When the aqueous cleavage of the Si-N bond of Si(NH2)2(OH)-NHSiH3 (a cluster model of silicon nitride) by water (helped by ethylenediamine) (3 further explicit waters, etchant at 1 mol/L, associative path) is calculated with r2SCAN-D4/SMD//B3LYP-D4 (remark: this method missed its lab check; ωB97M-V's Si-N barriers are far below those from measured etch rates), the largest free energy barrier at 25 °C measured from the reactants or any preceding minimum is 47.5 kJ/mol and the log10 of the pseudo-first-order Eyring rate constant per bond in s⁻¹ at 25 °C and 1 mol/L etchant is 4.5.
When the gas-phase ligand exchange Ir(acac)(CO)2 + Al(C2H5)3 → Ir(C2H5)(CO)2 + Al(C2H5)2(acac) (acac: acetylacetonate) is calculated with transition-state theory with Eckart tunneling on ωB97M-V//ωB97X-D3(BJ) (remark: not checked against measurements; overstated, as the saddle lies below the reactants), the log10 of the fraction of collisions leading to reaction at 100 °C (high-pressure limit) is -5.2, the log10 of the fraction of collisions leading to reaction at 200 °C (high-pressure limit) is -5.6, the log10 of the fraction of collisions leading to reaction at 300 °C (high-pressure limit) is -5.9 and the log10 of the fraction of collisions leading to reaction at 400 °C (high-pressure limit) is -6.0.